DFT results

amorphous oxide with a metal composition of In:Ga:Zn = 1:1:2, O atom (bonded to 1 In, 1 Ga and 2 Zn at 1.86 to 2.39 Å), pristine, quenched model 7 by HSE06 on r²SCAN geometries (remark: such values missed their lab check; a learned potential made the glass) => ¹⁷O NMR quadrupolar coupling parameter C_Q 2.73 MHz
non-crystalline Ga-Zn oxide of metal composition Ga:Zn = 1:1, O atom (bonded to 1 Ga and 3 Zn; 3.03 Å from the defect) at an O vacancy (charge +2; the missing O was bonded to 2 Ga and 1 Zn; nearest metals Zn at 1.8 Å, Ga at 2.0 Å, Ga at 2.4 Å, Ga at 3.0 Å and Zn at 3.2 Å) by DFT-r2SCAN (remark: such values missed their lab check; a learned potential made the glass) => ¹⁷O NMR quadrupolar coupling parameter C_Q 3.84 MHz, asymmetry parameter η of the electric field gradient tensor 0.61
amorphous oxide with a metal composition of In:Ga:Zn = 1:3:6, O atom (neighbours Zn at 1.92 Å (which has 3 O), Zn at 1.96 Å (4 O), Zn at 2.03 Å (3 O), In at 2.35 Å (5 O); 2.66 Å from the defect) at an O vacancy (charge 0; the missing O was bonded to 1 Ga and 3 Zn; nearest metals Zn at 1.4 Å, Ga at 1.6 Å, Zn at 2.4 Å, Zn at 2.6 Å and Zn at 3.3 Å) by HSE06 on r²SCAN geometries (remark: such values missed their lab check; a learned potential made the glass; includes a lasting rearrangement of the glass) => ¹⁷O NMR quadrupolar coupling parameter C_Q -4.24 MHz, asymmetry parameter η of the electric field gradient tensor 0.11
amorphous In-Ga-Zn oxide (In:Ga:Zn = 1:2:1), O atom (bonded to 3 Ga; 2.24 Å from the defect) at interstitial H (charge -1; as a hydroxyl; nearest metals Ga at 2.5 Å, In at 2.7 Å, In at 3.0 Å, Ga at 3.1 Å and Zn at 3.1 Å) by DFT-r2SCAN (remark: such values missed their lab check; a learned potential made the glass; it may ionize in a larger cell; metals trap two of the electrons, and in HSE06 such forms are almost never as stable as charge +1) => ¹⁷O NMR quadrupolar coupling parameter C_Q 3.30 MHz, asymmetry parameter η of the electric field gradient tensor 0.80
amorphous oxide with a metal composition of In:Ga:Zn = 1:4:1, O atom (bonded to 3 Ga; 2.68 Å from the defect) (the higher in coupling of 2 such) at an O vacancy holding one H (charge +1; as H on metal; the missing O was bonded to 1 In and 2 Ga; nearest metals Ga at 1.8 Å, Ga at 1.9 Å, In at 2.4 Å, Ga at 3.2 Å and Ga at 3.5 Å) by HSE06 on r²SCAN geometries (remark: such values missed their lab check; a learned potential made the glass) => ¹⁷O NMR quadrupolar coupling parameter C_Q 6.27 MHz
non-crystalline In-Ga oxide of metal composition In:Ga = 1:5, O atom (bonded to 3 Ga at 1.85 to 1.99 Å), pristine, quenched model 7 by HSE06 on r²SCAN geometries (remark: such values missed their lab check; a learned potential made the glass) => ¹⁷O NMR quadrupolar coupling parameter C_Q 6.63 MHz
amorphous In-Zn oxide (In:Zn = 2:1), O atom (bonded to 1 In and 2 Zn; to 3 In and 1 Zn without the defect; 3.70 Å from the defect) at an O vacancy (charge +2; the missing O was bonded to 1 In and 3 Zn; nearest metals Zn at 1.9 Å, Zn at 2.3 Å, Zn at 2.4 Å, In at 2.5 Å and In at 3.3 Å) by LAK on r²SCAN geometries (remark: such values missed their lab check; a learned potential made the glass) => ¹⁷O NMR quadrupolar coupling parameter C_Q 4.38 MHz
non-crystalline In-Ga oxide of metal composition In:Ga = 2:1, O atom (bonded to 2 In and 1 Ga; 3.49 Å from the defect) at an O vacancy with one H 2.6 Å away (charge -1; as H on metal; the missing O was bonded to 2 In and 1 Ga; the metals nearest to the vacant site are In at 1.4 Å, In at 1.9 Å, Ga at 2.2 Å, In at 3.4 Å and In at 3.4 Å) by DFT-r2SCAN (remark: such values missed their lab check; a learned potential made the glass; metals trap two of the electrons, and in HSE06 such forms are almost never as stable as charge +1) => ¹⁷O NMR quadrupolar coupling parameter C_Q 5.87 MHz, asymmetry parameter η of the electric field gradient tensor 0.31
non-crystalline Ga-Zn oxide of metal composition Ga:Zn = 2:1, O atom (bonded to 2 Ga and 2 Zn; to 1 Ga and 2 Zn without the defect; 3.67 Å from the defect) at interstitial H (charge -1; as a hydroxyl; nearest metals Ga at 2.3 Å, Zn at 2.4 Å, Ga at 2.5 Å, Ga at 2.5 Å and Zn at 2.7 Å) by HSE06 on r²SCAN geometries (remark: such values missed their lab check; a learned potential made the glass; metals trap two of the electrons; includes a lasting rearrangement of the glass; the sign means little, as η is near 1) => ¹⁷O NMR quadrupolar coupling parameter C_Q -3.51 MHz
amorphous In-Ga-Zn oxide (In:Ga:Zn = 4:1:1), O atom (bonded to 2 In and 1 Ga; 2.83 Å from the defect) at interstitial H (charge -1; as H on metal; nearest metals In at 1.8 Å, In at 2.1 Å, Zn at 3.0 Å, In at 3.1 Å and In at 3.4 Å) by DFT-r2SCAN (remark: such values missed their lab check; a learned potential made the glass; usually not the lowest form at this charge) => ¹⁷O NMR quadrupolar coupling parameter C_Q 4.30 MHz, asymmetry parameter η of the electric field gradient tensor 0.65
amorphous In-Zn oxide (In:Zn = 1:3), O atom (bonded to 3 In and 1 Zn; 2.92 Å from the defect) at an O vacancy (charge 0; the missing O was bonded to 4 Zn; nearest metals Zn at 1.2 Å, Zn at 1.5 Å, Zn at 2.6 Å, Zn at 3.0 Å and Zn at 3.0 Å) by DFT-r2SCAN (remark: such values missed their lab check; a learned potential made the glass; it may ionize in a larger cell; includes a lasting rearrangement of the glass) => ¹⁷O NMR quadrupolar coupling parameter C_Q 3.23 MHz, asymmetry parameter η of the electric field gradient tensor 0.24
amorphous oxide with a metal composition of In:Ga:Zn = 2:3:1, O atom (bonded to 1 In, 1 Ga and 1 Zn; 3.46 Å from the defect) at an O vacancy (charge 0; the missing O was bonded to 2 Ga and 1 Zn; nearest metals Ga at 1.5 Å, Zn at 1.8 Å, In at 2.5 Å, Ga at 3.0 Å and Zn at 3.2 Å) by DFT-r2SCAN (remark: such values missed their lab check; a learned potential made the glass; the sign means little, as η is near 1) => ¹⁷O NMR quadrupolar coupling parameter C_Q -3.12 MHz, asymmetry parameter η of the electric field gradient tensor 0.93
non-crystalline In-Ga oxide of metal composition In:Ga = 1:1, O atom (bonded to 2 In and 1 Ga; 2.85 Å from the defect) at interstitial H (charge -1; as a hydroxyl; nearest metals Ga at 2.3 Å, Ga at 2.5 Å, In at 2.6 Å, Ga at 2.6 Å and In at 2.9 Å) by HSE06 on r²SCAN geometries (remark: such values missed their lab check; a learned potential made the glass; metals trap two of the electrons, and in HSE06 such forms are almost never as stable as charge +1; includes a lasting rearrangement of the glass) => ¹⁷O NMR quadrupolar coupling parameter C_Q 5.11 MHz
amorphous In-Zn oxide (In:Zn = 1:5), O atom (bonded to 2 In and 2 Zn; 2.81 Å from the defect) at an O vacancy holding one H (charge +1; as H on metal; the missing O was bonded to 2 In and 2 Zn; nearest metals Zn at 1.9 Å, In at 2.2 Å, In at 2.4 Å, Zn at 2.7 Å and Zn at 3.6 Å) by DFT-r2SCAN (remark: such values missed their lab check; a learned potential made the glass) => ¹⁷O NMR quadrupolar coupling parameter C_Q -3.25 MHz, asymmetry parameter η of the electric field gradient tensor 0.26
non-crystalline Ga-Zn oxide of metal composition Ga:Zn = 1:5, O atom (bonded to 3 Zn; to 4 Zn without the defect; 3.49 Å from the defect) at interstitial H (charge +1; as a hydroxyl; nearest metals Zn at 2.4 Å, Zn at 2.5 Å, Zn at 2.5 Å, Zn at 2.6 Å and Zn at 2.6 Å) by HSE06 on r²SCAN geometries (remark: such values missed their lab check; a learned potential made the glass) => ¹⁷O NMR quadrupolar coupling parameter C_Q 4.35 MHz
amorphous oxide with a metal composition of In:Ga:Zn = 3:2:1, O atom (bonded to 1 In and 2 Ga; 2.72 Å from the defect) at an O vacancy holding one H (charge -1; as H on metal; the missing O was bonded to 2 In and 1 Ga; nearest metals In at 1.9 Å, In at 2.1 Å, Ga at 2.4 Å, Ga at 3.3 Å and Ga at 3.4 Å) by DFT-r2SCAN (remark: such values missed their lab check; a learned potential made the glass; it may ionize in a larger cell; metals trap two of the electrons, and in HSE06 such forms are almost never as stable as charge +1) => ¹⁷O NMR quadrupolar coupling parameter C_Q 5.39 MHz, asymmetry parameter η of the electric field gradient tensor 0.41